| Compound | Symmetry | Case | Method | Remark | Result |
|---|---|---|---|---|---|
| borosilicate glass with 4 B per 15 Si and one extra W atom | - | charge +1, Fermi level at the gap centre, ⟨lowest-energy site⟩ averaged over the simulation cells | DD-PBE0 on r2SCAN geometries | not checked against measurements; the glass is a bond-switching model | solution energy (against a free W atom) -1.43 eV |
| tetragonal ruthenium dioxide (RuO2) | P4_2/mnm, No. 136 | S bound to the Ru vacancy, S coordinated by 3 O, vacancy formation energy included, S from H2S releasing H2, removed Ru referenced to elemental Ru | r2SCAN+rVV10 on rescaled r2SCAN geometries | not checked against measurements; run without spin, though r2SCAN would give the crystal moments | solution energy (without zero-point energy) 2.76 eV; solution energy (with zero-point energy from r2SCAN) 2.72 eV |
| Mn_i in amorphous Al2O3 | - | charge +2, Fermi level at the gap centre, ⟨lowest-energy site⟩ averaged over the simulation cells | PBEsol on r2SCAN geometries | not checked against measurements; a learned potential made the glass; the glass settled further in some cells | solution energy (against bulk Mn) 0.83 eV; solution energy (against a free Mn atom) -3.73 eV |
| Bi_i in amorphous Ta4N | - | inserted into the largest voids, then relaxed, average over sites | PBEsol on r2SCAN geometries | not checked against measurements; a learned potential made the glass | solution energy (against bulk Bi) 1.03 eV |
| tetragonal Ru2Al3 | I4/mmm, No. 139 | tin atom occupying an aluminum lattice site, most stable of the symmetry-inequivalent sites, chemical-potential limits from the pure elements or the onset of spontaneous vacancies, other compounds neglected | r2SCAN meta-GGA | not checked against measurements | solution energy (Ru-rich, Sn from bulk Sn) -0.11 eV; solution energy (Al-rich, Sn from bulk Sn) 1.16 eV |
| hexagonal Ta2AlC | P6_3/mmc, No. 194 | calcium atom occupying an aluminum lattice site | RPBE on r2SCAN geometries | not checked against measurements | solution energy (against bulk Ca and bulk Al) 2.68 eV |
| cubic cobalt monosilicide (CoSi) | P2_13, No. 198 | Cl bound to the Si vacancy, Cl coordinated by 7 Co and 3 Si, vacancy formation energy included, Cl referenced to Cl2 gas and removed Si to elemental Si | RPBE on rescaled r2SCAN geometries | not checked against measurements | solution energy (without zero-point energy) 4.63 eV; solution energy (with zero-point energy from r2SCAN) 4.66 eV |
| tetragonal TiTaN2 | I4_1/amd, No. 141 | niobium atom occupying a tantalum lattice site, alloy with ordered site occupancies | RPBE on r2SCAN geometries | not checked against measurements | solution energy (against bulk Nb and bulk Ta) -0.10 eV |